{"compound": "AlScYN3", "space_group": "P3m1", "system": "uniaxial strain ε = +1.6% along [1-100]", "method": "LDA", "calculated smallest direct gap [eV]": 1.369}
{"compound": "InZr2N MAX phase", "system": "under biaxial strain of -0.75% in the (0001) plane", "method": "r²SCAN", "strain normal to the (0001) plane [%]": 0.619}
{"compound": "MnPt3Ga2", "space_group": "P-3m1", "method": "r2SCAN+SOC", "remark": "not the ground state", "density of states within about 0.2 eV of the Fermi level [states/eV per atom]": 0.364, "largest spin moment on one atom [μB]": 4.094, "largest orbital moment on one atom, in size [μB]": 0.015}
{"compound": "KAsTe2", "space_group": "R3m", "method": "PBEsol+D3(BJ)", "formation energy [eV/atom]": -0.44}
{"compound": "Ag2ScInBr6", "space_group": "R3", "method": "HSE", "calculated smallest direct gap [eV]": 3.252}
{"compound": "Ga2AgCuBr8", "space_group": "C2", "system": "under an applied pressure of 1.5 GPa", "method": "r²SCAN", "lattice constant a [Å]": 7.931, "lattice constant b [Å]": 10.70, "lattice constant c [Å]": 8.039, "density [g/cm³]": 4.624, "mean distance to the nearest neighbour [Å]": 2.373, "shortest distance from Ag to its first shell of neighbours [Å]": 2.633}
{"compound": "RuOsSrO6", "space_group": "P312", "method": "GGA-PBEsol", "formation energy [eV/atom]": -1.56}
{"compound": "MgLu2", "space_group": "P63/mmc", "method": "r2SCAN+SOC", "volume [Å³/atom]": 27.0}